Within hybrid DFT (HSE06), vacant O site near the boundary between non-crystalline HfO<sub>2</sub> and non-crystalline Al<sub>2</sub>O<sub>3</sub> (0.5 Å from interface 2 in a-Al<sub>2</sub>O<sub>3</sub>, coordinated by 2 Al and 1 Hf) (remark: one site in one model; a metastable level; a nearby site is lower; a lower state of another sort isn't counted; not converged with the cell's size; a lower structure may be missing; this method missed its lab check; includes rebonding) is found to have a vertical trap level E<sub>T</sub> − E<sub>V</sub>(a-HfO<sub>2</sub>) for charge +2 → +1 of 5.18 eV, a reorganization energy in the final charge state, q = +2 → +1 of 2.14 eV, a vertical trap level E<sub>T</sub> − E<sub>V</sub>(a-HfO<sub>2</sub>) for charge +1 → +2 of 0.50 eV, a reorganization energy in the final charge state, q = +1 → +2 of 2.53 eV and a mass-weighted distortion ΔQ (+2/+1) of 9.2 amu^½ Å.
H_i near the a-HfO<sub>2</sub>/a-SiO<sub>2</sub> interface (3.8 Å deep in the amorphous HfO<sub>2</sub> measured from interface #1, number of bonds: 1 to O for charge +1 e, 3 to Hf for charge -1 e) was studied in hybrid DFT (HSE06) (remark: one site in one model; a metastable level; this method missed its lab check; includes rebonding), where its vertical trap level E<sub>T</sub> − E<sub>V</sub>(a-HfO<sub>2</sub>) for charge 0 → -1 equals 4.97 eV, its reorganization energy in the final charge state, q = 0 → -1 equals 3.12 eV, its vertical trap level E<sub>T</sub> − E<sub>V</sub>(a-HfO<sub>2</sub>) for charge -1 → 0 equals 0.14 eV, its reorganization energy in the final charge state, q = -1 → 0 equals 1.71 eV and its mass-weighted distortion ΔQ (0/-1) equals 6.1 amu^½ Å.